Compound  Symmetry  Case  Method  Remark  Result  observed
amorphous SiO2 with a methylated surface, used as a model of SiOCH, having 2.8 Si-CH3 and 1.4 OH per square nanometer  -  reaction O-H* + Ru(dmbd)(CO)3 → O-Ru(CO)3(dmbd·H)* (Ru(dmbd)(CO)3 = tricarbonyl(2,3-dimethylbutadiene)ruthenium) at a full inhibitor layer of acetic acid (bound by AcOH + OH* → C2H3O2* + H2O; 0.7 per nm²), 1.45 nm² supercell, gas pressure 10 Pa  transition-state theory on ωB97M-V//r2SCAN+rVV10  not checked against measurements; an unconfirmed saddle; one patch of a glass that a learned potential made; the slab may have a lower form; with estimated vibrations  log10 of the rate constant from the adsorbed state in s⁻¹ at 250 °C -10.4  -
amorphous Si3N4 with surface densities of 4.3 NH2 and 4.3 NH per nm²  -  reaction N-H* + Mo(cht)(CO)3 → N-Mo(CO)3(cht·H)* (Mo(cht)(CO)3 = tricarbonyl(cycloheptatriene)molybdenum), 1.16 nm² of surface per supercell  r2SCAN+rVV10  one patch of a glass that a learned potential made; the slab has a lower form  d_TS(H–C) of the bond formed in the reaction 1.34 Å; d_TS(Mo–N) of the bond formed in the reaction 2.31 Å; N–H separation at the saddle point for the bond that breaks 1.51 Å; lower bound on the imaginary frequency along the reaction coordinate at the transition state 1171 cm-1  -
the aqueous cleavage of the Si-O bond of Si(OSiH3)2(OH)-OSiH3 (a cluster model of SiO2) by water (helped by F⁻)  -  3 further explicit waters, etchant at 1 mol/L, associative path  PBE0-D3(BJ)/SMD//B3LYP-D4  this method missed its lab check; in ωB97M-V/SMD it lies below a neighboring minimum, so is no barrier from that side  Gibbs free energy change at 25 °C from the isolated reactants to the third transition state (transfer of hydrogen) 61.9 kJ/mol  -
SiO2 on 3C-SiC(001)  -  Si atom (bonded to 1 H at 1.44 Å, 1 O at 1.61 Å and 2 C at 1.85 Å; 0.8 Å into the 3C-SiC from the interface) in a stack  HSE06  one small model of the interface  net charge on Si from ground-state IAO population analysis 1.16 e  -
monoclinic ZrO2(010) between TiN(001) electrodes  -  model's 36 N atoms bonded to six Ti in the electrode in a stack  PBEsol on r2SCAN geometries  atoms' shifts narrowly missed their lab check; one small model of the interface; the stack has a lower, rebuilt form; the stack's own moments are left out  average initial-state N 1s core-electron binding energy shift (ΔCEBE) from the mean line in the electrode interior 0.06 eV; minimum N 1s initial-state CLS with respect to the average line position in the electrode interior -0.03 eV; N 1s ΔBE (initial state, max) vs. the electrode-interior average 0.18 eV  -
the reaction CH3Cl* → CH3* + Cl* on Si-terminated NbSi2(10-12)  -  -  RPBE//rev-vdW-DF2  not checked against measurements  reaction energy with each species adsorbed separately -1.76 eV  -
amorphous Ga-Zn oxide (Ga:Zn = 1:1)  -  Ga atom (neighbours O at 1.84, 1.86, 1.89 and 1.97 Å; nearest metal Zn at 3.02 Å; 2.04 Å from the defect) at an O vacancy (charge +2; the missing O was bonded to 2 Ga and 1 Zn; nearest metals Ga at 1.9 Å, Ga at 2.0 Å, Zn at 2.2 Å, Zn at 3.1 Å and Ga at 3.2 Å)  LAK ΔSCF on r2SCAN geometries  not checked against measurements; a learned potential made the glass; without the cell's charged background, about 0.2 eV higher per unit of positive charge  Ga 2p core-level binding energy shift relative to the Ga average in the defect-free film 0.79 eV  -
pristine tungsten (110) substrate  -  C atom (in C5MoO5; bonded to O and Mo, and to 3 W of the surface; C-O 1.31 Å, C-Mo 2.17 Å, C-surface W 2.20 to 2.32 Å) of the adsorbed product of the step Mo(CO)6 → Mo(CO)5* + CO*, coverage = 0.88/nm2  RPBE ΔSCF on r2SCAN+rVV10 geometries  its lab check passed, but had no case like this; the product may have lower forms  Fermi-referenced C 1s XPS binding energy calibrated to a single measured peak 284.62 eV  -
hydroxylated monoclinic ZrO2(-111) with 4.5 bridging OH nm⁻²  -  H2 adsorbed on a full inhibitor layer of butanethiol (bound by BuSH + OH* → C4H9S* + H2O; 3.0 per nm²), 1.33 nm² of surface per supercell  r2SCAN+rVV10  the reference surface relaxed to a lower form  closest H···Zr contact, H of the molecule to Zr of the surface 2.47 Å; net charge of the adsorbed molecule by Bader charge analysis 0.00 e  -
niobium arsenide  I4_1md, tetragonal  freestanding (112) thin film (t = 1.13 nm), asymmetric slab of 10 atomic layers, Nb-terminated top surface, T = 300 K, transport along [11-1]  r²SCAN  not checked against measurements; magnetic here, unlike the bulk, perhaps spuriously; functionals differ widely on its moments; very sensitive to the Fermi level  ballistic conductance per unit width 1.06 G₀/nm; conductance per unit cross-section in the ballistic limit 0.0725 ×10¹⁵ S/m²; ballistic conductance per area normalized to the bulk value 2.44; conductivity relative to bulk at the same constant relaxation time 1.22; majority-spin fraction of the ballistic conductance 94 %  -
tetragonal (P42/nmc) phase of Hf0.5Zr0.5O2 doped with Y on 6.25% of cation sites, with 1.56% of the O sites vacant for charge compensation  -  zero stress, one Hf15Zr15Y2O63 special quasirandom structure (SQS)  r²SCAN  the same calculation in r2SCAN+rVV10 missed its lab check  energy relative to the polar orthorhombic Pca2_1 phase 24.9 meV per formula unit  -
palladium silicide  P-62m, hexagonal  (10-10)-oriented surface, outer planes as cut: Pd/Si/Pd/Pd at depths of 0.0/0.4/0.7/1.9 Å  r2SCAN+rVV10//rev-vdW-DF2  not checked against measurements  workfunction 4.68 eV  Pd2Si (P-62m): work function = 5.1 eV (approximate mid-value of reported values)